Computed values

compound; symmetry; case; theory; remark; result
clean Si(001)-(2×1) with a top layer of As; -; reaction Sb (adatom) + As (top layer) → Sb (top layer) + As (adatom) (an adatom's exchange into the top layer), cell cross-section 2.36 nm² parallel to the surface; RPBE//r²SCAN+rVV10; "not checked against measurements; a lower path may exist"; "activation barrier 1.45 eV; backward reaction barrier 0.31 eV"
a-InGaZnO4 obtained at a quenching rate of 3 K ps⁻¹; -; O atom (neighbours Zn at 1.97 Å (which has 4 O), In at 2.08 Å (5 O), In at 2.17 Å (6 O)), pristine structure from quench run 1, 1 eV line broadening, absolute energy scale set by the measured peak of ZnO; LAK with a full core hole on r²SCAN geometries; "not checked against measurements; a learned potential made the glass"; "oxygen K-edge photoabsorption cross section at peak 1 of 3 0.95 Mb; O K-edge XAS peak cross-section (peak 2 of 3) 0.73 Mb; peak absorption cross section σ_peak at the oxygen K edge (3rd peak out of 3) 0.48 Mb"
Ni(CO)4 on clean NiAl(110); -; intact molecule, surface coverage 1.08 nm^-2; vdW-DF2; "the same calculation in r2SCAN+rVV10 missed its lab check; partly dissociated, with a bond stretched by over 18%; at best metastable, as a reacted form is lower in r2SCAN+rVV10"; adsorption energy E_ads (negative = exothermic) -0.46 eV
interstitial B segregant at a Σ9 symmetric tilt grain boundary in BCC Mo (boundary plane (114), tilt axis [1-10]); -; GB coverage of one B atom per 0.21 nm², uniaxial strain along the GB normal at 0 K with no lateral strain, 36-site bicrystal supercell, shortest dimension 4.5 Å, 14 Å between GBs, zero strain at the solute-free bicrystal length, positive in tension; r2SCAN; not fully relaxed; "normal stress at 22.5% elongation 26.2 GPa; normal stress at 24% elongation 27.5 GPa"
gas-phase reaction MoOF2 → MoOF + F; -; -; a collision-limit estimate on r²SCAN-D4//PBE0-D3(BJ) with Lindemann falloff; not checked against measurements; log10 of the upper limit to the rate constant in s⁻¹ at 300 °C in 100 Pa of N2 -35.6
wurtzite ZnO; P63mc; Mn on Zn's site, charge +1, spin 2, about Cs symmetry, nucleus: Zn with 4 O at 1.95 to 2.00 Å, 3.28 Å from the atom with the most spin; DD-PBE0 on HSE06 geometries; the isotropic part lacks core polarization; "isotropic hyperfine coupling constant of ⁶⁷Zn 1.26 MHz; axial hyperfine parameter b(⁶⁷Zn) (where A∥ = a + 2b) 0.18 MHz"
diamond(111), with one H on each top C atom; -; recoil ejection of CH from the surface, single trajectory, recoil energy 15.74 eV, whole CH group kicked along the outward surface normal, 3 C–C bonds to the surface, group's C atom 1.10 Å below the topmost atom, 0.88 nm² cell, 0 K; r²SCAN molecular dynamics; -; "CH kinetic energy perpendicular to the surface at 3.66 fs 12.01 eV; CH kinetic energy perpendicular to the surface at 8.2 fs 5.7 eV; CH kinetic energy perpendicular to the surface at 15.63 fs 1.7 eV; CH kinetic energy perpendicular to the surface at 26.13 fs 1.16 eV; CH kinetic energy perpendicular to the surface at 38.13 fs 1.34 eV; CH kinetic energy perpendicular to the surface at 50.13 fs 1.32 eV"
In/F co-substituted anatase TiO2 with 2 In on the Ti sublattice and 2 F on the O sublattice per 8 f.u.; -; lowest in energy of the arrangements tried, relaxed to σij = 0, P-421m space group, indexed on the ideal anatase cell with a ≤ b; r²SCAN+rVV10; this method missed its lab check; "wavenumber of the soft transverse optical phonon polarised along a 156 1/cm; soft phonon frequency for polarization along b 156 1/cm; soft TO mode frequency for E ∥ c 174 1/cm; ratio of the soft-mode dielectric strength to the ionic permittivity along a 0.14; soft-mode fraction of the ionic dielectric constant along b 0.14; ratio of the soft-mode dielectric strength to the ionic permittivity along c 0.32"
SiGe (F-43m) with Al on 0.926% of the Ge sites (2.2×10²⁰ cm⁻³); -; ordered alloy, periodic array of neutral dopants, at the undoped r2SCAN lattice; r2SCAN; not checked against measurements; change in Fermi level penetration into the valence band caused by the spin–orbit interaction (undoped host, rigid-band model, matched hole concentration) 0.051 eV
CaAg2Ge2; I4/mmm; r2SCAN structure; HSE06; -; Fermi velocity averaged over the Fermi surface 10.4 ×10⁵ m/s
the reaction RuCl(CO)2* → RuCl(CO)* + CO* on Ru(0001); -; -; harmonic transition-state theory on RPBE//rev-vdW-DF2; -; "log10(kf/s⁻¹) at 200 °C 11.4; log10(kf/s⁻¹) at 300 °C 11.7; log10(kf/s⁻¹) at 400 °C 11.9; log₁₀(k_−1/s⁻¹), reverse step, per site with θ = 1 for each reacting adsorbate, T = 300 °C 6.3"
romarchite (tin(II) oxide); -; B-for-Sn substitution (B_Sn), under the most favourable growth conditions for the dopant, Δμ_B = -2.13 eV and Δμ_Sn = 0 eV relative to the elemental phases; r²SCAN+rVV10 with HSE06 band edges; "an unsure finite-size correction; not checked against measurements"; "formation energy at the VBM for charge state +1 1.69 eV; formation energy with the Fermi level at midgap 1.82 eV"